{"compound": "amorphous silicon boron oxynitride (Si₀.₆₄B₀.₃₆O₀.₇₂₈N₀.₇₂₈)", "method": "r2SCAN with HSE06's shift", "remark": "a learned potential made the glass", "calculated Tauc gap energy ET [eV]": 5.07, "optical constant n at 633 nm": 1.714}
{"compound": "amorphous Si₀.₅K₀.₃Zn₀.₂O₁.₃₅", "method": "r2SCAN with HSE06's shift", "remark": "a learned potential made the glass", "calculated Tauc gap energy ET [eV]": 4.42, "optical constant n at 633 nm": 1.526}
{"compound": "amorphous Sb28Si20Se47Te5", "method": "r2SCAN with HSE06's shift", "remark": "a learned potential made the glass; this method failed a lab check: Tauc gap, between like materials", "calculated Tauc gap energy ET [eV]": 1.22}
{"compound": "amorphous Se₀.₅Si₀.₂₆S₀.₂₄", "method": "r2SCAN with HSE06's shift", "remark": "a learned potential made the glass; this method failed a lab check: Tauc gap, between like materials", "calculated Tauc gap energy ET [eV]": 2.18}